Computed values

According to DFT-r2SCAN, LaSc2Al3 (space group P4/mmm) has an unscreened free-electron (Drude) plasma energy of 3.27 eV, a smallest principal value of unscreened ħω_p of 2.09 eV, a first (lowest) plasmon energy of 13.36 eV, a −ε1/ε2 at 633 nm of 0.12, a solar energy absorption of an opaque layer of 40 % and a T_vis of a 10 nm film of 18 %. According to r2SCAN+rVV10, C25H30Cl2FeN6O8 (space group P1, no. 1) has a heat of formation of -0.11 eV atom⁻¹.